Task: estimate the r2SCAN meta-GGA result for MnFeSi (No. 189).
Answer: largest atomic magnetic moment 3.16 μB, volume magnetization μ0M 1.60 T, magnitude of the spin polarization at the Fermi level 55 % and energetic preference for ferromagnetism over the lowest-lying alternative ordering 101 meV per magnetic atom

Task: estimate the r2SCAN meta-GGA result for Rb3Mn4Fe2Sb6 (No. 12).
Answer: largest atomic magnetic moment 4.10 μB, volume magnetization μ0M 0.00 T, magnitude of the spin polarization at the Fermi level 0.0 % and energetic preference for ferromagnetism over the lowest-lying alternative ordering -209.6 meV per magnetic atom

Task: estimate the r2SCAN meta-GGA result for GdHg5 (No. 182).
Answer: largest atomic magnetic moment 7.15 μB, volume magnetization μ0M 0.00 T, magnitude of the spin polarization at the Fermi level 0.0 % and energetic preference for ferromagnetism over the lowest-lying alternative ordering -1 meV per magnetic atom

Q: What does r2SCAN meta-GGA give for Ba2PdTeO6 (No. 225)?
A: The largest atomic magnetic moment is 1.20 μB and the volume magnetization μ0M is 0.00 T.

Q: What does DFT (PBE) give for CeYBi (No. 139)?
A: The largest atomic magnetic moment is 0.50 μB, the volume magnetization μ0M is 0.00 T, the magnitude of the spin polarization at the Fermi level is 0.0 % and the energetic preference for ferromagnetism over the lowest-lying alternative ordering is -1 meV per magnetic atom.

Task: estimate the r2SCAN meta-GGA result for Sc6ZnGa (No. 225).
Answer: largest atomic magnetic moment 0.37 μB, volume magnetization μ0M 0.20 T, magnitude of the spin polarization at the Fermi level 84 % and energetic preference for ferromagnetism over the lowest-lying alternative ordering 32 meV per magnetic atom

Q: What does r2SCAN meta-GGA give for LiLaReO5 (C2/c)?
A: The largest atomic magnetic moment is 0.34 μB, the volume magnetization μ0M is 0.00 T and the energetic preference for ferromagnetism over the lowest-lying alternative ordering is -36 meV per magnetic atom.

Q: What does r²SCAN+U give for MnFe4F15 (No. 15)?
A: The largest atomic magnetic moment is 4.08 μB, the volume magnetization μ0M is 0.00 T and the energetic preference for ferromagnetism over the lowest-lying alternative ordering is -103 meV per magnetic atom.